DFT results

r2SCAN, against HSE06's band edges gives C substituting for N in Li5MgNbN4 (#59) a donor level below the CBM of 3.10 eV, an acceptor level position above Ev of 1.74 eV, a distance of the deepest charge transition level from the closer band edge of 1.74 eV, an acceptor-related photoluminescence band maximum ħω_max of 1.60 eV and a defect capture barrier Eb (classical) of 1.09 eV.
r2SCAN meta-GGA gives Li3InV2O8 (#12) a cell volume per atom of 11.2 Å³/atom.
r2SCAN meta-GGA gives Hf2Ta6C6N3 (#12) a magnetic moment of 0.00 Bohr magnetons per atom.
r2SCAN+U+rVV10 gives a MnAlReO7(0001) slab (#147) a semilocal ionisation potential IP = E_vac − EV of 7.96 eV and a semilocal EA of 5.46 eV.
r2SCAN meta-GGA predicts that CaLa3Ni4 (P3m1) (remark: the magnetic order is undecided) has a highest magnetic moment on any atom of 0.29 μ_B, a spontaneous magnetization of 0.03 T, a magnitude of the spin polarization at the Fermi level of 0.00 % and a lowest energy among non-FM spin configurations, referenced to FM of 0.0 meV per magnetic atom.
r2SCAN meta-GGA predicts that Ca2HfSiO6 (#14) has a density ρ of 5.83 g cm⁻³, an energy relative to competing phases of 100 meV atom⁻¹ and a cohesive energy (E_coh) of 6.60 eV/atom.
r2SCAN meta-GGA predicts that Sc2TiN3 (P-3m1) has a K0 of 240 GPa.
HSE06 hybrid DFT gives Mg2Be6Te3Se5 (#1) a calculated bandgap of 3.44 eV.
r2SCAN meta-GGA gives SrMg2Si2 (#139) (elements: Mg and Sr) a minimum Mg/Sr site-exchange energy of 3.36 eV.
derived from the study of a defect (r2SCAN, against HSE06's band edges), and from the study of self-trapping (r2SCAN, with the carrier's self-interaction removed) gives Ca2Sc2O5 (Pnma) a reaction energy for replacement of a hole by a proton of -1.04 eV.
r2SCAN meta-GGA gives Cu5AuGa2Al4O12 (#10) a formation energy of -1.99 eV/atom.
r2SCAN meta-GGA gives C40 chromium disilicide (#180) a modulus of rigidity of 176 GPa and an E-modulus of 416 GPa. As measured, CrSi2 (P6222) has a shear modulus of 147 GPa and a Young's modulus of 354.6 GPa.
r2SCAN meta-GGA predicts that Ba2As7I (#198) has a calculated bandgap of 1.91 eV.
r2SCAN+rVV10 predicts that Pb4SF6 (#166) has a calculated bandgap of 2.45 eV.
r2SCAN meta-GGA gives the (100) surface of TiPd4Zn3 (P21/m) a work function Φ of 4.66 eV.
r2SCAN meta-GGA predicts that Nd4Si2O7Te2S (#141) (face: (0 0 1)) has a {001} Wulff area fraction of 6 %.